Simulation summary

Q: What does rev-vdW-DF2 give for SiI₂N(C(CH₃)(NCH₃))(CH₃) on Co/Si-terminated CoSi(100)?
A: The sum of net atomic Bader charges over the adsorbate is -0.27 e, the ΔΦ upon adsorption (1 adsorbate per 1.17 nm²) is -1.12 eV and the top harmonic vibrational frequency of the adsorbed species is 3054 cm^-1.

Task: estimate the ωB97M-V//ωB97X-D3(BJ) result for the reaction RuCl₂(CO)₂(g) → RuCl₂(CO)(g) + CO(g) (remark: not checked against measurements).
Answer: ΔE_diss(0 K) 1.39 eV

Task: estimate the HSE result for Ge_S substitutional impurity in free-standing monolayer GeS with a puckered honeycomb lattice (remark: the same atoms are lower as another defect; such values missed their lab check).
Answer: (+/0) defect level above the top of the valence band 0.21 eV, (+/0) defect level below the bottom of the conduction band 2.24 eV, ε(+1/0) vs. vacuum -5.38 eV, (0/-) defect level above the top of the valence band 1.73 eV, (0/-) defect level below the bottom of the conduction band 0.72 eV and ε(0/-1) vs. vacuum -3.86 eV

Q: What does transition-state theory on ωB97M-V//r2SCAN+rVV10 give for the reaction N-AlCl2* + NH3 → N-AlCl(NH2)* + HCl (co-reactant's ligand exchange; following N-H* + AlCl3 → N-AlCl2* + HCl; the grafted Al is bonded to one N and two NH2 of the surface) on AlN(10-10) with full NH₂ coverage of the surface Al sites and full H coverage of the surface N sites (one per site) (periodic surface cell, 0.93 nm²) (remark: r2SCAN+rVV10 missed its lab check on barriers; a higher saddle may lie on the way; the products lie above the transition state)?
A: The log rate (base 10, s⁻¹ per free site) with the gas at 1 Torr as the initial state, at 100 °C is -4.9, the log rate (base 10, s⁻¹ per free site) with the gas at 1 Torr as the initial state, at 200 °C is -3.5, the log rate (base 10, s⁻¹ per free site) with the gas at 1 Torr as the initial state, at 300 °C is -2.6, the log rate (base 10, s⁻¹ per free site) with the gas at 1 Torr as the initial state, at 400 °C is -1.9, the log10 of the surface reaction rate constant in s⁻¹, starting from the adsorbed state, at 100 °C is -0.3 and the log10 of the surface reaction rate constant in s⁻¹, starting from the adsorbed state, at 200 °C is 2.3.

Task: estimate the transition-state theory with Eckart tunneling on r2SCAN-D4//ωB97X-D3(BJ) result for the gas-phase reaction CoCp(CO) + Si(OH)(OSiH3)3 → CoH(OSi(OSiH3)3)Cp(CO) (second reactant: a molecular model of a lone silanol; surface modeled: silica) (remark: not checked against measurements; needs a change of spin, so may be far slower).
Answer: base-10 logarithm of the bimolecular rate constant in cm³ molecule⁻¹ s⁻¹ for the singlet path at 100 °C in the high-pressure limit -22.0, base-10 logarithm of the bimolecular rate constant in cm³ molecule⁻¹ s⁻¹ for the singlet path at 200 °C in the high-pressure limit -21.2, base-10 logarithm of the bimolecular rate constant in cm³ molecule⁻¹ s⁻¹ for the singlet path at 300 °C in the high-pressure limit -20.7 and base-10 logarithm of the bimolecular rate constant in cm³ molecule⁻¹ s⁻¹ for the singlet path at 400 °C in the high-pressure limit -20.3

Q: What does PBE0-D3(BJ)//ωB97X-D3(BJ) give for the gas-phase dissociative ionization e⁻ + Zr(SiH3)4 → Zr(SiH3)3⁺ (rearranged) + SiH3 + 2 e⁻ (remark: not checked against measurements)?
A: The thermodynamic threshold (T = 0 K) is 7.91 eV.

Q: What does LC-ωPBE give for a Si dangling bond (backed by three Si, a centre of the Pb family) near the interface of Si4O5N2 on Si(001) (0.9 Å into the Si from interface 1, total charge 0, reaction: Si• + HF → Si-F + H) (remark: one path at one site in one model; the released atom ends up bonded, not free; an end point may not be fully relaxed; not checked against measurements)?
A: The ΔEFS vs. DB⁰ + HF(g) is 0.19 eV and the ΔE of reaction, isolated reactants to isolated products is 0.66 eV.

Task: estimate the a collision-limit estimate on ωB97M(2)//PBE0-D3(BJ) result for the gas-phase reaction ScI → Sc + I (remark: not checked against measurements; a ground state's spin is unsure).
Answer: log10 of the upper limit to the high-pressure-limit rate constant (s⁻¹) at 200 °C -15.5, log10 of the upper limit to the high-pressure-limit rate constant (s⁻¹) at 300 °C -10.2 and log10 of the upper limit to the high-pressure-limit rate constant (s⁻¹) at 400 °C -6.4

Task: estimate the GGA-PBEsol result for the band of the O-H stretch of hydrogen-bonded OH bonded to Si (the lower in wavenumber of 2 such; one mode per cell) at the reacting site after the step O-H* + SiMe3Cl → O-SiMe3* + HCl on OH-terminated amorphous SiO₂ (4.1 OH nm⁻²) (supercell cross-section 1.5 nm²) (remark: such values missed their lab check in r2SCAN+rVV10; one small patch, and a learned potential made the glass; the product may have lower forms).
Answer: harmonic frequency 3144 cm^-1

Q: What does LAK ΔSCF on r2SCAN geometries give for an O atom (of a hydroxyl; neighbours Zn at 2.03 Å (which has 4 O), In at 2.19 Å (5 O), Zn at 2.42 Å (5 O); H at 0.977 Å; 0.98 Å from the defect) at interstitial H (charge +1; as a hydroxyl; nearest metals Ga at 2.3 Å, Zn at 2.5 Å, Zn at 2.5 Å, In at 2.6 Å and Zn at 2.7 Å) in InGaZnO₄ in the amorphous state (remark: a learned potential made the glass; without the cell's charged background, about 0.2 eV higher per unit of positive charge)?
A: The ΔBE(O 1s) relative to the O mean in the defect-free film is 1.59 eV.

Task: estimate the PBEsol on HSE06 geometries result for an Al-vacancy complex in diamond cubic silicon (Fd-3m) (q = -2, S = 1/2, ~C_2h).
Answer: integrated spin density summed over all Al sites 0.03 electrons and integrated spin density summed over all Si sites 0.97 electrons

Q: What does r2SCAN+rVV10 on r2SCAN geometries give for an interstitial metal atom, La, in a-SiN:H with hydrogen concentration of 20 at.% (in the 0 charge state, mean over the most stable site of each cell) (remark: not checked against measurements; the glass is a bond-switching model; charge or spin leaves the guest in some cells; the guest binds to a flaw of the glass in some cells)?
A: The solution energy relative to bulk La is -2.51 eV and the dissolution energy with respect to a free La atom is -6.73 eV.

Task: estimate the RPBE on rescaled r2SCAN geometries result for an unsupported (110) film with a thickness of 0.61 nm, made of nickel monoaluminide (NiAl) (Pm-3m) (3 atomic layers thick, top surface covered by an ordered hydrogen overlayer at 8.6 atoms nm⁻², T = 300 K, current ∥ [001]) (remark: not checked against measurements).
Answer: ballistic conductance normalised to width 7.35 G₀/nm, Sharvin conductance per unit area 0.921 ×10¹⁵ S/m², ballistic conductance per unit area relative to bulk 0.954, CRTA conductivity divided by the bulk value at identical τ 0.683 and fraction of the adsorbate-free film's ballistic conductance along the same lattice direction 0.796

Task: estimate the RPBE result for FeSi-type PtAl (remark: not checked against measurements).
Answer: ballistic-limit conductance per cross-sectional area, current crossing the (001) plane 0.229 ×10¹⁵ S/m², ballistic-limit conductance per cross-sectional area, current crossing the (110) plane 0.224 ×10¹⁵ S/m², ballistic-limit conductance per cross-sectional area, current crossing the (111) plane 0.230 ×10¹⁵ S/m² and mean ballistic G/A, averaged over all planes 0.227 ×10¹⁵ S/m²

Q: What does r²SCAN give for amorphous Ta₃₆Si₁₄N₅₀ with one added P atom (seeded in the largest open-volume sites and relaxed, site-averaged) (remark: a learned potential made the glass)?
A: The Bader charge of P at the saddle point of the lowest-barrier hop is -0.58 e, the volume assigned to phosphorus by Bader partitioning at the transition state of the lowest-activation-energy hop is 19.1 Å3, the μ(P) at the saddle point, lowest-barrier hop is 0.0 Bohr magnetons and the shortest interatomic distance to P at the saddle point of the minimum-barrier jump is 2.01 Å.

Q: What does DD-PBE0 give for interstitial O in amorphous In-Ga-Zn oxide (In:Ga:Zn = 3:2:1) (at a site where it rests at charge 0 as a peroxide ion, with O bonded to In at 2.14 Å, In at 2.14 Å, and O bonded to Zn at 1.96 Å, In at 2.24 Å, Zn at 2.30 Å, Fermi level at the conduction band minimum, against ½O2) (remark: a learned potential made the glass; not checked against measurements, and a related check on crystals missed; one site in one model)?
A: The energy required to form the defect in charge state 0 is 1.20 eV and the energy required to form the defect in charge state -2 is -1.66 eV.